First-principles data

Nb by LDA+SOC → B_0 189 GPa; vs measured: bulk modulus = 171 GPa (isothermal, K' fixed at ultrasonic value, high-pressure X-ray diffraction)
Co3PtGe4 in C2/m by r²SCAN+rVV10 → enthalpy of formation -0.13 eV/atom
Rb2K2ZnP2 in No. 166 by RS-DDH → calculated band gap E_g 1.93 eV
ordered MgS0.8Te0.2 in No. 82 by MACE-MPA-0 (machine-learned potential) → enthalpy of formation -1.29 eV/atom
TlNO2 in No. 152, -1.2% (0001) biaxial strain by HSE06 hybrid DFT → calculated direct band gap 3.189 eV, strain energy 0.803 meV/atom, direction-averaged in-plane stress σ_ip (positive for tension) -0.418 GPa
Nb2MoSe4Te2 in No. 156 by r²SCAN+rVV10 → unit-cell parameter a 3.488 angstrom, c lattice constant 20.63 angstrom, volumetric mass density 6.515 g/cm^3, average nearest-neighbor distance 2.643 angstrom, shortest Mo nearest-neighbour distance 2.714 angstrom, maximum first-shell Mo–neighbour separation r_max 2.716 angstrom
Zr3Ta4C7 in R3m by vdW-DF-cx (remark: doubtful: it includes the strain energy of another functional's geometry) → enthalpy of formation -0.88 eV/atom
RePd6Au2 in C2/m, +1% biaxial strain in the (010) plane by r²SCAN-L → calculated band gap E_g 0.00 eV
Lu2ScNbO7 in Cmcm by HSE06 hybrid DFT → calculated band gap E_g 4.25 eV
LiIrS2 in No. 164 by DFT (PBEsol) → enthalpy of formation -0.80 eV/atom
Rb2NaBi in No. 194 by r²SCAN+D4 → enthalpy of formation -0.49 eV/atom
CaNaAuGeS4 in No. 5, -1.5% (010) biaxial strain by GLLB-SC → calculated direct band gap 3.361 eV